DFT results

[DFT (PBEsol)] stannic sulfide, freestanding sheet: ionization potential (IP) = 6.73 eV
[DFT (PBEsol)] PbBi2Se4, freestanding sheet, +3% in-plane uniaxial strain perpendicular to the shortest lattice vector, other dimensions fixed: ionization potential (IP) = 5.91 eV